First-principles data

- Ba2ScHO3 [I4mm]: r2SCAN+rVV10 pressure derivative of the average refractive index (dn/dP) 4.89 10⁻³ per GPa, maximum stress-optic coefficient 4.58 per TPa, max. AOFM for longitudinal acoustic waves 3.82 10⁻¹⁵ s³/kg, maximum Brillouin figure of merit n⁷p²/(ρv) 87.0 10⁻⁹ m² s/kg
- RbMgSb [P4/nmm]: r2SCAN+rVV10 pressure derivative of the average refractive index (dn/dP) -1.93 10⁻³ per GPa, maximum stress-optic coefficient 25.9 per TPa, max. AOFM for longitudinal acoustic waves 15.92 10⁻¹⁵ s³/kg, maximum Brillouin figure of merit n⁷p²/(ρv) 69.7 10⁻⁹ m² s/kg
- LiAgI2 [Pmc2_1]: r2SCAN+rVV10 pressure derivative of the average refractive index (dn/dP) 28.03 10⁻³ per GPa, maximum stress-optic coefficient 55.9 per TPa, max. AOFM for longitudinal acoustic waves 35.75 10⁻¹⁵ s³/kg, maximum Brillouin figure of merit n⁷p²/(ρv) 446.6 10⁻⁹ m² s/kg
- matlockite-type BiOI: r2SCAN+rVV10 pressure derivative of the average refractive index (dn/dP) 57.73 10⁻³ per GPa, maximum stress-optic coefficient 39.82 per TPa, max. AOFM for longitudinal acoustic waves 513 10⁻¹⁵ s³/kg, maximum Brillouin figure of merit n⁷p²/(ρv) 1668.3 10⁻⁹ m² s/kg
- RbInMo2O8 [P-3]: r2SCAN+rVV10 pressure derivative of the average refractive index (dn/dP) 41.43 10⁻³ per GPa, maximum stress-optic coefficient 13.58 per TPa, max. AOFM for longitudinal acoustic waves 21.9 10⁻¹⁵ s³/kg, maximum Brillouin figure of merit n⁷p²/(ρv) 327.6 10⁻⁹ m² s/kg
- RbSeO2F [Cm]: r2SCAN pressure derivative of the average refractive index (dn/dP) 34.47 10⁻³ per GPa, maximum stress-optic coefficient 19.9 per TPa, max. AOFM for longitudinal acoustic waves 53.52 10⁻¹⁵ s³/kg
- Rb2TeSe2 [Cmc2_1]: r2SCAN+rVV10 pressure derivative of the average refractive index (dn/dP) 152.75 10⁻³ per GPa, maximum stress-optic coefficient 151.39 per TPa, max. AOFM for longitudinal acoustic waves 857.2 10⁻¹⁵ s³/kg, maximum Brillouin figure of merit n⁷p²/(ρv) 18856.7 10⁻⁹ m² s/kg
- K3PdH3 [P4/mmm]: r2SCAN+rVV10 pressure derivative of the average refractive index (dn/dP) 26.53 10⁻³ per GPa, maximum stress-optic coefficient 111 per TPa, max. AOFM for longitudinal acoustic waves 115.83 10⁻¹⁵ s³/kg, maximum Brillouin figure of merit n⁷p²/(ρv) 1097.3 10⁻⁹ m² s/kg